Q: What does DFT-r2SCAN give for trigonal LuZr₃Al₈ [P3m1]?
A: The formation energy is -0.59 eV atom⁻¹.

Task: estimate the LAK result for Au2Al2S2TeSe [P1] (remark: doubtful: it includes the strain energy of another functional's geometry).
Answer: formation energy -0.68 eV atom⁻¹

Q: What does PET-OMat-S (machine-learned potential) give for ScPt2Ga [P63/mmc]?
A: The formation energy is -1.01 eV atom⁻¹.

Q: What does DFT-PBEsol give for orthorhombic ZrPbO₄ [Cmmm]?
A: The formation energy is -2.18 eV atom⁻¹.

Q: What does DFT-r2SCAN give for Sr6In2GaSi3 [C2]?
A: The formation energy is -0.54 eV atom⁻¹.

Task: estimate the DFT-r2SCAN result for rhombohedral YAlH₆ [R-3m].
Answer: formation energy -0.19 eV atom⁻¹

Task: estimate the SevenNet-0 (machine-learned potential) result for Ga2BiAsO8 [Cmmm].
Answer: formation energy -1.31 eV atom⁻¹

Q: What does DFT-r2SCAN give for trigonal LaMgZn₂Al₂ [P-3m1]?
A: The formation energy is -0.35 eV atom⁻¹.

Task: estimate the PET-MAD-S 1.6 (machine-learned potential) result for orthorhombic WRu₂Cu [Pmmm].
Answer: formation energy 0.10 eV atom⁻¹

Q: What does DFT-r2SCAN give for trigonal InGa₃Al₂N₆ [P3m1]?
A: The formation energy is -0.82 eV atom⁻¹.

Task: estimate the DFT-PBEsol result for NiPt5Fe2 [I4/mmm].
Answer: formation energy -0.17 eV atom⁻¹

Q: What does DFT-r2SCAN give for monoclinic La₆Sb₂BiAs₃ [C2]?
A: The formation energy is -1.63 eV atom⁻¹.